Crystal; Space group; Case; Theory; Remark; Result
low-cristobalite SiO2 (101) facet carrying trimethylsilyloxy groups at 2.4/nm² and OH at 2.4/nm²; -; "C atom (in a molecule with no bond to the surface; bonded to 3 H and O; one of 3 alike) of intact adsorbed SiPh(OMe)3, surface coverage 0.61 nm⁻²"; r²SCAN ΔSCF on r²SCAN+rVV10 geometries; "not checked against measurements; one of several forms of this termination"; "core-level C 1s binding-energy shift (relative to C bonded to 3 H and O in gaseous SiPh(OMe)3) -0.75 eV; initial-state part of the C 1s shift (relative to C bonded to 3 H and O in gaseous SiPh(OMe)3) 0.23 eV; final-state (screening) part of the C 1s shift (relative to C bonded to 3 H and O in gaseous SiPh(OMe)3) -0.98 eV"
fluorinated monoclinic HfO2(-111), with 18.3 F per nm²; -; "C atom (bonded to 3 H and C; one of 3 alike) of intact adsorbed dicobalt hexacarbonyl tert-butylacetylene, coverage 0.76 per nm²"; r²SCAN ΔSCF on r²SCAN+rVV10 geometries; "not checked against measurements; the surface is metastable, as it has a lower form; a bond of the surface opens; less sure, as electrons probably drifted into a level that the hole pulls down"; "core-level C 1s binding-energy shift (relative to C bonded to 3 H and C in gaseous CCTBA) 0.21 eV; final-state (screening) part of the C 1s shift (relative to C bonded to 3 H and C in gaseous CCTBA) -0.57 eV"
Ru(0001)-(2×2) with 0.25 ML of O in hcp sites; -; "C atom (bonded to H and 2 C, and to Ru of the surface; one of 2 alike) of intact adsorbed Pt(MeCp)Me3, surface coverage 0.99 nm⁻²"; PBEsol ΔSCF on r²SCAN+rVV10 geometries; "not checked against measurements; partly dissociated, with a bond stretched by over 18%"; core-level C 1s binding-energy shift (relative to C bonded to H, 2 C and Pt in gaseous Pt(MeCp)Me3, a mean over 2 such atoms, after adding the adsorbate-free surface's work function) -1.38 eV
SiO2 layer on the 4H-SiC(11-20) surface; -; "C atom (bonded to 4 Si at 1.81 to 1.91 Å; bonded to the added Si; 2.3 Å into the 4H-SiC from the interface) at Si on C's site (charge +2; 2.6 Å into the 4H-SiC from the interface) in a stack"; r²SCAN ΔSCF on HSE06 geometries; "atoms' shifts narrowly missed their lab check; one small model of the interface; includes a wider rearrangement of the stack; atoms move off their sites; not converged with the cell's size"; core-level C 1s binding-energy shift (relative to the mean line inside the 4H-SiC without the defect) 0.79 eV
α-Al2O3; R-3c; C on Al's site next to La on Al's site, charge -1, atom: C with 2 O at 1.36 to 1.38 Å and 1 La at 2.93 Å, part of the defect; PBEsol ΔSCF on r²SCAN geometries; "such values missed their lab check; less sure, as charge may have moved towards the hole"; core-level C 1s binding-energy shift (relative to C on Al's site at charge +1) -4.74 eV
hydroxylated monoclinic ZrO2 (-111) facet with 4.5 μ-OH groups per nm²; -; "C atom (bonded to H, 2 C and Ru; one of 7 alike) of intact adsorbed Ru(EtCp)2, surface coverage 0.75 nm⁻²"; HSE06 ΔSCF on r²SCAN+rVV10 geometries; not checked against measurements; core-level C 1s binding-energy shift (relative to C bonded to H, 2 C and Ru in gaseous Ru(EtCp)2, a mean over 7 such atoms) -0.45 eV
H/Si(100)-(2×1) (1 ML, one H per dimer atom); -; "C atom (in C13H17HfO; bonded to H, 2 C and Hf; one of 8 alike) of the adsorbed product of the step Si-H* + Hf(MeCp)2Me(OMe) → Si-Hf(MeCp)2(OMe)* + CH4, surface coverage 0.85 nm⁻²"; r²SCAN ΔSCF on r²SCAN+rVV10 geometries; "not checked against measurements; the product may have lower forms"; "core-level C 1s binding-energy shift (relative to C bonded to H, 2 C and Hf in gaseous Hf(MeCp)2Me(OMe), a mean over 4 such atoms) -0.26 eV; initial-state part of the C 1s shift (relative to C bonded to H, 2 C and Hf in gaseous Hf(MeCp)2Me(OMe), a mean over 4 such atoms) 1.06 eV; final-state (screening) part of the C 1s shift (relative to C bonded to H, 2 C and Hf in gaseous Hf(MeCp)2Me(OMe), a mean over 4 such atoms) -1.32 eV"
adsorbate-free Cu (111) facet; -; "C atom (bonded to 3 H and N; one of 8 alike) of intact adsorbed Sn(NMe2)4, surface coverage 0.67 nm⁻²"; r²SCAN ΔSCF on r²SCAN+rVV10 geometries; "not checked against measurements; partly dissociated, with a bond stretched by over 18%; at best metastable, as a reacted form is lower; a charge-transfer final state, so the main line may lie higher"; "core-level C 1s binding-energy shift (relative to C bonded to 3 H and N in gaseous Sn(NMe2)4, after adding the adsorbate-free surface's work function) -0.94 eV; final-state (screening) part of the C 1s shift (relative to C bonded to 3 H and N in gaseous Sn(NMe2)4, after adding the adsorbate-free surface's work function) -1.56 eV"
clean anatase TiO2(101) surface; -; "C atom (in C8H24N4Ta; bonded to 3 H and N; C-N 1.45 Å; one of 2 alike) of the adsorbed product of the step Ta(NMe2)5 → Ta(NMe2)4* + NMe2*, surface coverage 0.86 nm⁻²"; PBEsol ΔSCF on r²SCAN+rVV10 geometries; "not checked against measurements; the product may have lower forms"; core-level C 1s binding-energy shift (relative to C bonded to 3 H and N in gaseous Ta(NMe2)5) 0.83 eV